formula  space group  system  expt.  theory  remark  result
2H-MoSe2  P63/mmc  -  electronic permittivity 17.1 (2H, in the basal plane, infrared reflectivity)  HSE06+D3  -  ε∞ 13.3
cubic cesium silver bismuth bromide (Cs2AgBiBr6)  Fm-3m, no. 225  structure relaxed with r2SCAN+rVV10  band gap 1.95 eV (double perovskite, single crystal, indirect)  G0W0 from r2SCAN  -  calculated Eg 2.6 eV
wulfenite (PbMoO4)  I41/a  -  refractive index 2.4 (wulfenite, at 589 nm), size of the birefringence 0.121 (wulfenite, at 589 nm, uniaxial negative)  HSEsol  of the electrons alone, at long wavelengths  refr. index 2.17; birefringence Δn 0.0797
rocksalt strontium oxide  Fm-3m, no. 225  -  electronic permittivity 3.46 (rocksalt)  r2SCAN0  -  ε∞ 3.23